Computed values

[DFT-r2SCAN] rhombohedral LaAlO₃ [R3̄c], interstitial vanadium diffusion, path: the lowest for long-range travel along one line, charge +2 (remark: rough, as the host's stress is far from linear; a rival form or path lies close; the supercell may bias an open shell's anisotropy; not checked against measurements): strain derivative of the migration barrier for biaxial strain in the (001) plane (tensile positive) = -170 meV/%, lower limit over orientations of the slope of hopping barrier versus tensile strain, uniaxial loading along [100] = -281 meV/%, maximum strain derivative of the migration barrier over orientations, uniaxial stress along [100] (tensile strain positive) = 132 meV/%